Simulation summary

With optB88-vdW//r2SCAN+rVV10, we obtain for the reaction [C2H5S]* + Hf(NMe2)4 → NMe2* + [C2H5S]Hf(NMe2)3 (Hf(NMe2)4 = tetrakis(dimethylamido)hafnium) at a full inhibitor layer of diethyl disulfide (bound by Et2S2 → 2 C2H5S*; 2.7 per nm²) on clean W(110) surface (A = 1.48 nm² per cell) (remark: not checked against measurements) a reaction energy from the separated reactants to the adsorbed products of 0.47 eV and an energy of the separated products relative to the separated reactants of 0.88 eV.

Calculations on the reaction Ru(tmm)(CO)3 → C7H5O3Ru* + H* (by C-H scission; Ru(tmm)(CO)3 = tricarbonyl(trimethylenemethane)ruthenium) at a full inhibitor layer of acetone (bound by acetone → C3H5O* + ½ H2; 4.4 per nm²) on clean Ru(0001) surface (A = 1.57 nm² per cell) with rev-vdW-DF2//r2SCAN+rVV10 (remark: not checked against measurements; no path to this product was searched; the inhibitors move aside, over an unknown barrier) yield a reaction energy from the separated reactants to the adsorbed products of 0.47 eV.

Calculations on the reaction [C6H5FN]* + HfCl4 → Cl* + [C6H5FN]HfCl3 at a full inhibitor layer of FC6H4NH2 (bound by FC6H4NH2 + OH* → C6H5NF* + H2O; 3.3 per nm²), less one molecule per cell, on amorphous HfO2 with 6.7 OH per nm² (1.19 nm² cell) with rev-vdW-DF2//r2SCAN+rVV10 (remark: not checked against measurements; in the adsorbed product the ligand only bridges to the surface; one patch of a glass that a learned potential made) yield a reaction energy from the separated reactants to the adsorbed products of -1.38 eV.

With optB88-vdW//r2SCAN+rVV10, we obtain for the reaction Ru(tmm)(CO)3 → Ru(CO)3* + tmm* (Ru(tmm)(CO)3 = tricarbonyl(trimethylenemethane)ruthenium) on clean Cu(110) surface (A = 1.08 nm² per cell) (remark: not checked against measurements) a reaction energy to the adsorbed products relative to the separated reactants (annealed surface) of -2.37 eV.

With r2SCAN+rVV10, we obtain for the reaction SiMe2(nOct)(NMe2) → SiMe2(nOct)* + NMe2* (SiMe2(nOct)(NMe2) = (dimethylamino)dimethyl(octyl)silane) on pristine TiN(100) (A = 1.78 nm² per cell) (remark: not checked against measurements) a reaction energy to the adsorbed products relative to the separated reactants (annealed surface) of -1.13 eV.

With HSE06-D3(BJ)//r2SCAN+rVV10 with a ωB97M-V cluster correction, we obtain for the reaction RuH(dmpd)* + H2 → RuH2* + Hdmpd on Si(100)-(2×1), with one H on each dimer atom, carrying the product of Si-H* + Ru(dmpd)2 → Si-Ru(dmpd)* + Hdmpd (with further changes of bonds) (1.18 nm² cell) (remark: not checked against measurements; other bonds change too; the precursor's own reaction is doubtful) a reaction energy from the separated reactants to the adsorbed products of -0.13 eV, an energy of the separated products relative to the separated reactants of 1.65 eV and an E_des of the gaseous product of 1.78 eV.

With rev-vdW-DF2//r2SCAN+rVV10, we obtain for the reaction N-H* + MoOCl4 → N-MoOCl3* + HCl on α-cristobalite SiO2(101) with a surface NH2 density of 4.9 nm⁻² (A = 1.63 nm² per cell) (remark: not checked against measurements; the adsorbed by-product has given its proton to another atom; the slab has a lower form; the surface is metastable, as it has a lower form) a reaction energy from the separated reactants to the adsorbed products of -1.15 eV and an E_des of the gaseous product of 0.92 eV.

With rev-vdW-DF2//r2SCAN+rVV10, we obtain for the reaction WCl5 → WCl4* + Cl* on clean Mo(110) surface (A = 1.12 nm² per cell) (remark: not checked against measurements; a structure isn't fully relaxed) a reaction energy to the adsorbed products relative to the separated reactants (annealed surface) of -6.81 eV.

Calculations on the reaction [C7H5O2]* + MoO2Cl2 → Cl* + [C7H5O2]MoO2Cl at a full inhibitor layer of benzoic acid (bound by PhCOOH + NH2* → C7H5O2* + NH3; 4.3 per nm²), less one molecule per cell, on amorphous Si3N4 with surface densities of 4.3 NH2 and 4.3 NH per nm² (A = 1.16 nm² per cell) with optB88-vdW//r2SCAN+rVV10 (remark: not checked against measurements; its edge-sharing tetrahedra may be unusually reactive; one patch of a glass that a learned potential made; the slab has a lower form) yield a reaction energy from the separated reactants to the adsorbed products of -0.02 eV.

Calculations on the reaction Ru(dmbd)(CO)3 → Ru(dmbd)(CO)2* + CO (Ru(dmbd)(CO)3 = tricarbonyl(2,3-dimethylbutadiene)ruthenium) on hydrogen-passivated Si0.5Ge0.5(100)-(2×1) surface with a single H on every dimer atom (A = 1.22 nm² per cell) with HSE06-D3(BJ)//r2SCAN+rVV10 (remark: not checked against measurements; one random arrangement of the alloy) yield a reaction energy from the separated reactants to the adsorbed products of 0.09 eV, an energy of the separated products relative to the separated reactants of 0.26 eV and an E_des of the gaseous product of 0.17 eV.

With rev-vdW-DF2//r2SCAN+rVV10, we obtain for the reaction Ru(acac)(CO)2* + H2 → RuH(CO)2* + Hacac on hydroxylated monoclinic ZrO2(-111), with 4.5 bridging OH per nm², carrying the product of Ru(acac)2(CO)2 → Ru(acac)(CO)2* + acac* (A = 1.33 nm² per cell) (remark: not checked against measurements; the precursor's own reaction is doubtful) a reaction energy from the separated reactants to the adsorbed products of 1.20 eV, an energy of the separated products relative to the separated reactants of 1.49 eV and an E_des of the gaseous product of 0.29 eV.

With RPBE//r2SCAN+rVV10, we obtain for the reaction MoOCl4 → MoOCl3* + Cl* on bare cubic TaN(100), distorted (A = 1.54 nm² per cell) (remark: not checked against measurements; a structure isn't fully relaxed; its electronic state is in doubt; other bonds change too; the ideal slab's distortion is peculiar to this cell) a reaction energy to the adsorbed products relative to the separated reactants (annealed surface) of -5.11 eV.

With optB88-vdW//r2SCAN+rVV10, we obtain for the reaction O-H* + MoCl5 → O-MoCl4* + HCl at a full inhibitor layer of pyridine (bound by pyridine → C5H4N* + H*; 2.0 per nm²) on amorphous MoO3 with 4.1 OH per nm² (a model of molybdenum's native oxide) (1.46 nm² cell) (remark: not checked against measurements; a structure isn't fully relaxed; its electronic state is in doubt; one patch of a glass that a learned potential made) an energy of the separated products relative to the separated reactants of -1.27 eV.